When C1 Hf3 N3 Zr1 [R3m, rhombohedral] is calculated with PET-OMat-S (machine-learned potential), the wavenumber of the lowest-lying optical phonon at the Brillouin zone centre (negative if imaginary) is 85.93 1/cm. We ran MACE-MPA-0 (machine-learned potential) on Al1 Co2 Rh1 [R-3m, rhombohedral] and found that its formation energy per atom is -0.1 eV/atom. We ran r²SCAN on Y4AgHg2In [R-3m] and found that its volume is 25 A^3/atom. We ran r²SCAN on Ni1 Ta2 [Fm-3m, cubic] (remark: without LO-TO splitting) and found that its highest-frequency Γ mode without LO–TO splitting is 205 1/cm. When GaSbP2 [P-4m2] (on the lattice of GaAlP2) is calculated with MACE-MPA-0 (machine-learned potential) (remark: without LO-TO splitting), the highest-frequency Γ mode without LO–TO splitting is 386 1/cm. We ran GFN1-xTB (tight binding) on fluorite-type CoSi2 [Fm-3m] (-1.5% biaxial strain in the (111) plane, other dimensions held) (remark: without LO-TO splitting) and found that its highest-frequency Γ mode without LO–TO splitting is 366 1/cm. We ran SevenNet-l3i5 (machine-learned potential) on Mn3Ni3SbP2 [P-6] (remark: without LO-TO splitting) and found that its highest-frequency Γ mode without LO–TO splitting is 403 1/cm. When Ga2TeSe [P-6m2] is calculated with revPBE+D3(BJ), the volume is 27 A^3/atom.